Computed values

PdGe (P6_3/mmc)
functional: r²SCAN
quadrupole coupling size (Ge): 1.51 MHz
highest NQR line (Ge): 0.252 MHz

Cu5AgAu6 (Immm)
functional: r²SCAN
bulk modulus: 151 GPa

Zn3Au2Zr (P6/mmm)
functional: r²SCAN
unscreened plasma energy of free electrons: 4.47 eV
least unscreened plasma energy over polarisations: 3.63 eV
lowest plasmon: 9.16 eV
plasmonic quality −ε1/ε2 at 633 nm: 0.11
sunlight absorbed by an opaque piece: 42 %
daylight through a 10 nm film: 27 %

BaSnTe3 (C2/m)
functional: r2SCAN+rVV10
electron density of states mass: 0.37 m_e
effective density of conduction states at 300 K: 5.6e+18 per cm³
distance to the next conduction band: 0.34 eV
hole mass: 0.63 m_e
hole density of states mass: 0.73 m_e
effective density of valence states at 300 K: 1.5e+19 per cm³

CoN4H10S2O8 (P-1)
functional: r2SCAN+U+rVV10
electron density of states mass: 30 m_e
effective density of conduction states at 300 K: 4.1e+21 per cm³
distance to the next conduction band of its spin: 0.91 eV
hole mass: 5.0 m_e
hole density of states mass: 4.8 m_e
effective density of valence states at 300 K: 2.6e+20 per cm³

In3ZnBa6 (P2_1/m)
functional: r²SCAN
electrons per atom (filled shells, Ba 5p): 6.0
band centre from the Fermi level (filled shells, Ba 5p): -14.40 eV
electrons per atom (filled shells, Zn 3d): 10
band centre from the Fermi level (filled shells, Zn 3d): -7.21 eV
electrons per atom (filled shells, In 5s): 1.6
band centre from the Fermi level (filled shells, In 5s): -4.97 eV

AuAm2P2O (C2/m)
functional: r²SCAN
energy of formation: -1.59 eV/atom

SrSc5Al3 (P63/mcm)
functional: r²SCAN
mean Bader basin volume (Sc): 15.0 Å³
mean Bader basin volume (Sr): 19.2 Å³
mean Bader basin volume (Al): 37.9 Å³

Ga4ZnNi (P4/mcc)
functional: r²SCAN
colour CIELAB (L*): 88
colour CIELAB (a*): 1
colour CIELAB (b*): 2
colour CIELAB (C*): 2

Cu5Pt4Ge (P-1)
functional: r²SCAN
electrons per atom (filled shells, Ge 4p): 2.9
band centre from the Fermi level (filled shells, Ge 4p): -5.20 eV

RuGd3 (Pnma), 155Gd Mössbauer spectrum
functional: r²SCAN
mean isomer shift against a source in SmPd3: 0.02 mm/s

NpBi2Tl3Te6 (C2/m)
functional: r2SCAN+rVV10
distance to the next valence band of its spin: 0.32 eV